| Formula | Space group | System | Functional | Calculated smallest direct gap [eV] |
|---|---|---|---|---|
| Sn3As2S6 | P-3 | (10-11) surface, 8.8 Å film | HSE06 | 1.950 |